We ran r2SCAN ΔSCF on r2SCAN+rVV10 geometries on an F atom (bonded to Si of the surface; one of 3 alike) of reacted ClF3 (split into Cl (on Si) and 3 × F (on Si)) on bare Si(100), with buckled dimers (p(2×2)) (coverage 0.85 per nm²) (remark: other products may be lower) and found that its core-level F 1s binding energy (from the vacuum level of the adsorbate-free surface, calibrated to one measured line) is 690.52 eV.

We ran HSE06 ΔSCF on r2SCAN+rVV10 geometries on an F atom (bonded to Xe, and to Al of the surface) of intact adsorbed XeF2 on amorphous Al$_{2}$O$_{3}$ surface at a coverage of 7.2 F atoms per nm² (coverage 0.90 × 10¹⁴ cm⁻²) (remark: its lab check passed, but had no case like this; one small patch, and a learned potential made the glass; the surface is metastable, as it has a lower form; at best metastable, as a reacted form is lower; less sure, as electrons probably drifted into a level that the hole pulls down) and found that its core-level F 1s binding energy (from the vacuum level of the adsorbate-free surface, calibrated to one measured line) is 692.67 eV.

We ran HSE06 ΔSCF on r2SCAN+rVV10 geometries on an F atom (bonded to Hf of the surface; accepting an H bond from O) of reacted HF (split into F (on Hf) and H (on O)) on a-HfO$_{2}$ with OH coverage of 6.7 nm⁻² (coverage 0.84 × 10¹⁴ cm⁻²) (remark: its lab check passed, but had no case like this; one small patch, and a learned potential made the glass; other products may be lower) and found that its core-level F 1s binding energy (from the vacuum level of the adsorbate-free surface, calibrated to one measured line) is 688.70 eV.

When an F atom (bonded to Si of the surface) of reacted F2 (split into FHO (with OH from the slab, with no bond to the surface) and F (on Si)) on (0001) face of low quartz (α-SiO$_{2}$), terminated by geminal silanols at 9.7 per nm² (coverage 0.70 × 10¹⁴ cm⁻²) is calculated with r2SCAN ΔSCF on r2SCAN+rVV10 geometries (remark: its lab check passed, but had no case like this; other products may be lower), the core-level F 1s binding energy (from the vacuum level of the adsorbate-free surface, calibrated to one measured line) is 692.62 eV.

When an F atom (bonded to C; F-C 1.38 Å; one of 3 alike) of intact adsorbed hexafluoroacetylacetone (enol) on bare (110)-oriented molybdenum surface (coverage 0.89 × 10¹⁴ cm⁻²) is calculated with PBEsol ΔSCF on r2SCAN+rVV10 geometries (remark: its lab check passed, but had no case like this), the core-level F 1s binding energy (from the Fermi level, calibrated to one measured line) is 687.46 eV.